{"formula": "3C-SiC", "case": "Co atom occupying a Si lattice site (Co_Si), net spin 4 μB at charge -1 and 3 μB at charge -2", "xc": "DD-r²SCAN", "remark": "the spin is unsure; such barriers missed their lab check, and real ones can be far lower", "classical barrier for electron capture at charge state -1 (configuration-coordinate diagram) [eV]": 0.06, "Marcus barrier height for electron trapping at the defect with charge -1 [eV]": 0.05}
{"formula": "anatase TiO2", "sg": "I41/amd", "case": "N atom occupying an O lattice site (N_O), net spin 1 μB at charge +4 and 2 μB at charge +3, in a metastable form at charge +4", "xc": "HISS", "remark": "it has rearranged away from the named sites; one charge is never the lowest (negative U); the carrier changes its orbital on the way; one vibration describes it poorly; the host also self-traps holes; from an extrapolated curve; such barriers missed their lab check, and real ones can be far lower", "classical barrier to hole trapping by the defect in charge state +3, from configuration-coordinate curves [eV]": 0.00, "hole capture barrier from Marcus theory (initial charge state +3) [eV]": 0.04}
{"formula": "AlN", "case": "Os atom occupying an Al lattice site (Os_Al), net spin 2 μB at charge -1 and 3 μB at charge -2", "xc": "HISS", "remark": "such barriers missed their lab check, and real ones can be far lower", "classical barrier for electron capture at charge state -1 (configuration-coordinate diagram) [eV]": 0.00}
{"formula": "alpha-Al2O3", "case": "interstitial Ni atom (Ni_i), net spin 0 μB at charge 0 and 1 μB at charge -1", "xc": "DFT-r2SCAN", "remark": "one charge is never the lowest (negative U); from an extrapolated curve; such barriers missed their lab check, and real ones can be far lower", "classical barrier for electron capture at charge state 0 (configuration-coordinate diagram) [eV]": 0.36, "Marcus barrier height for electron trapping at the defect with charge 0 [eV]": 0.35}